{"formula": "KBi", "sg": "P4/mmm, No. 123", "xc": "r2SCAN+rVV10", "density ρ [g/cm3]": 6.23, "atomisation energy per atom [eV atom⁻¹]": 2.17, "electronic DOS g(EF) [per eV per atom]": 0.341}